[DFT-r2SCAN] Ti2Al3Pt3 (R-3m), 2 + 2 superlattice: atomic volume = 15 Å3/atom